YHfTaB6 (P6mm) (spin-orbit: if heavy) was studied in the Boltzmann equation for a metal (r2SCAN, scaled by Ziman's formula, with PBEsol's spin-orbit correction), where its electrical resistivity due to phonon scattering at 77 K in the Ziman approximation, using r2SCAN with any correction for spin-orbit interaction equals 0.87 μΩ cm.